Simulation summary

tetragonal Zr<sub>2</sub>ScFe<sub>2</sub>Cu in I4mm / LDA (remark: doubtful: it includes the strain energy of another functional's geometry) / energy of mixing from Sc3Fe2Cu and Zr3Fe2Cu in the P4/mmm structure: -19.97 meV/atom